{"formula": "SrTi2Nb2O6 (strontium titanium niobium oxide)", "sg": "P4/mmm", "xc": "r2SCAN", "formation energy [eV/atom]": -2.88}
{"formula": "La-Pr compound LaPr3", "sg": "I4/mmm", "xc": "r2SCAN", "formation energy [eV/atom]": 0.01}
{"formula": "Ni2V4O9 (nickel vanadium oxide)", "sg": "P-1", "xc": "HSE06", "formation energy [eV/atom]": -2.35}
{"formula": "LaHo2Si4 (lanthanum holmium silicide)", "sg": "Immm", "xc": "r2SCAN", "formation energy [eV/atom]": -0.83}
{"formula": "Ga31ReSb24As8", "sg": "Cm", "xc": "r²SCAN+rVV10", "formation energy [eV/atom]": -0.20}
{"formula": "TiSn9O20 (titanium tin oxide)", "sg": "C2/m", "xc": "r2SCAN", "formation energy [eV/atom]": -2.00}
{"formula": "Y2Zr2N3", "sg": "C2/m", "xc": "PBEsol", "formation energy [eV/atom]": -1.65}
{"formula": "HfTe4", "sg": "P21/m", "xc": "r²SCAN+rVV10", "formation energy [eV/atom]": -0.57}
{"formula": "CuGeAsSe", "sg": "Pca21", "xc": "r2SCAN", "formation energy [eV/atom]": -0.18}
{"formula": "La4O4Se3", "sg": "Amm2", "xc": "HSE06", "formation energy [eV/atom]": -3.01}
{"formula": "CdZnSb2", "sg": "P212121", "xc": "r²SCAN+rVV10", "formation energy [eV/atom]": -0.05}
{"formula": "Pt2Au", "sg": "P-3m1", "xc": "r2SCAN", "formation energy [eV/atom]": 0.04}